Q: What does PBE give for Ge3SiO8 (Immm) (-3.6% uniaxial strain along [100], other dimensions held)?
A: The mean distance to the nearest neighbour is 1.814 Å, the shortest distance from Si to its first shell of neighbours is 1.763 Å and the longest distance from Si to its first shell of neighbours is 1.878 Å.

Task: estimate the MACE-MPA-0 (machine-learned potential) result for orthorhombic VSi (Amm2, #38) (remark: doubtful: it relaxed to a cell whose proportions differ from the given one's by over 8%).
Answer: volume 13.0 Å³/atom

Task: estimate the LDA result for rhombohedral In3GaO6 (R3, #146).
Answer: volume 11.7 Å³/atom

Q: What does PBEsol give for a 2D sheet of In3GaTe4?
A: The computed smallest direct gap is 1.484 eV.

Task: estimate the PBEsol result for rhombohedral Lu4IrAuAg2 (R-3m, #166).
Answer: volume 20.2 Å³/atom

Task: estimate the GW (G₀W₀@PBE) result for trigonal Cd2Ga2O5 (P-3m1, #164) (at 2 GPa).
Answer: computed band gap 1.60 eV

Task: estimate the Stillinger-Weber (force field) result for trigonal Zn2SeTe (P3m1, #156).
Answer: volume 25.6 Å³/atom

Task: estimate the SevenNet-l3i5 (machine-learned potential) result for monoclinic Al8P5As3 (Pm, #6).
Answer: shear modulus (Hill average) 37.23 GPa and Young's modulus (Hill average) 96.54 GPa